{"formula": "Ga2PAs", "sg": "C2/m", "case": "(100) surface, 19.7 Å film", "xc": "DFT (PBE)", "average nearest-neighbor distance [Å]": 2.391, "separation of the film's two opposite outermost atomic planes [Å]": 18.31, "separation of the closest pair of atoms [Å]": 2.234}
{"formula": "CaPbB4C4", "sg": "I422", "xc": "optB88-vdW", "conduction-band effective mass [mₑ]": 0.30}
{"formula": "TiMo", "case": "(001)-oriented slab, slab thickness ca. 10 Å, Miller indices {211} in the underlying cubic lattice, Nb substitution at the outermost Ti positions", "xc": "DFT (PBE)", "density of states within about 0.2 eV of the Fermi energy [states/eV per atom]": 1.172}
{"formula": "ZrSn2S6", "sg": "C2/m", "xc": "PET-OMat-S+D3(BJ) (machine-learned potential)", "V/N [Å3/atom]": 22.4}
{"formula": "SrCu2O3", "sg": "Cmmm", "case": "(100)-oriented surface, 6.0 Å thick film", "xc": "DFT (PBE)", "density of states within about 0.2 eV of the Fermi energy [states/eV per atom]": 0.661}
{"formula": "CrSi2", "sg": "I4/mmm", "case": "(110)-oriented surface, 4.3 Å thick film", "measured": "CrSi2 (P6222): work function 3.9 eV (approximate mid-value of reported values)", "xc": "DFT (PBE)", "remark": "doubtful", "workfunction [eV]": 4.33}
{"formula": "In5GaSe6", "sg": "Cm", "case": "sheet, 2 layers", "xc": "HSE06@PBE", "remark": "doubtful", "EA [eV]": 4.20}
{"formula": "MgZn2Se3", "sg": "P3m1", "xc": "DFT (PBEsol)", "enthalpy of formation [eV per atom]": -0.83}
{"formula": "SiGe5P6", "case": "2D form", "xc": "revTPSS", "remark": "doubtful: the result may have an error that comes from the set-up or the analysis", "E_vac − E_VBM [eV]": 5.67}
{"formula": "CdZnTe2", "sg": "P3m1", "case": "(11-20)-oriented surface, 9.0 Å thick film", "xc": "HSEsol", "calculated direct band gap [eV]": 2.452}
{"formula": "GeSi3", "sg": "Fmm2", "case": "(100)-oriented surface, H-passivated thin film, t = 7.8 Å", "xc": "DFT (PBEsol)", "E_vac − E_VBM [eV]": 4.78}
{"formula": "TiGeO4", "sg": "Cmmm", "xc": "DFT (PBEsol)", "enthalpy of formation [eV per atom]": -2.45}
{"formula": "In3PAs2", "sg": "Imm2", "case": "(010)-oriented surface, 6.3 Å thick film", "xc": "hybrid DFT (HSE06)", "EA [eV]": 4.34}
{"formula": "Ba3Zn2As4", "sg": "C2/m", "case": "(010)-oriented surface, 9.0 Å thick film", "xc": "DFT (PBE)", "average nearest-neighbor distance [Å]": 2.709, "separation of the film's two opposite outermost atomic planes [Å]": 6.907, "separation of the closest pair of atoms [Å]": 2.445}
{"formula": "HfPdSi", "sg": "Pnma", "case": "(001) surface, 3.8 Å film", "xc": "DFT (PBE)", "surface formation energy [J m⁻²]": 2.14}
{"formula": "rock-salt ScBi", "sg": "Fm-3m", "xc": "PET-MAD-S 1.6 (machine-learned potential)", "enthalpy of formation [eV per atom]": -0.86}
{"formula": "cuprite-type Ag2O", "measured": "a = 4.736 Å (cubic), density 7.14 g/cm³ (298 K)", "xc": "DFT (PBE)", "a-axis lattice constant [Å]": 4.812, "theoretical density [g/cm³]": 6.906, "average nearest-neighbor distance [Å]": 2.084, "average distance from O to its 4 nearest neighbors [Å]": 2.084}
{"formula": "BiSbTe3", "sg": "C2/m", "case": "2D form, 1L", "xc": "PBE0@PBE", "EA [eV]": 3.81}
{"formula": "Pd2GeSi", "sg": "Pmn21", "case": "(100) surface, 5.2 Å film", "xc": "DFT (PBEsol)", "workfunction [eV]": 4.60}
{"formula": "Hf2Sn2Se3S5", "sg": "Cm", "case": "sheet, 1 layer", "xc": "rVV10", "remark": "doubtful", "E_vac − E_VBM [eV]": 6.37}
{"formula": "Al4As3P", "sg": "P-43m", "xc": "LAK", "empirical Vickers hardness estimate [GPa]": 7.601, "aggregate compressional wave velocity VP [km s⁻¹]": 6.617, "polycrystalline transverse sound velocity [km s⁻¹]": 3.900, "Debye temperature derived from elastic moduli [K]": 453.7}
{"formula": "GaAlAsSb", "sg": "R3m", "case": "neutral gallium-on-antimony antisite, 28 atoms per supercell", "xc": "DFT (PBE)", "remark": "doubtful", "net spin magnetic moment per cell [Bohr magnetons]": 0.118, "largest on-site spin moment [Bohr magnetons]": 0.016}
{"formula": "wurtzite ZnTe", "case": "neutral oxygen at an interstitial site, 36 atoms per supercell", "xc": "DFT (PBEsol)", "maximum host-atom displacement Δr_max [Å]": 0.473}
{"formula": "MgAl", "sg": "Fd-3m", "case": "(001)-oriented surface, 8.5 Å thick film", "xc": "DFT (PBEsol)", "average nearest-neighbor distance [Å]": 2.869, "separation of the film's two opposite outermost atomic planes [Å]": 6.628, "separation of the closest pair of atoms [Å]": 2.788}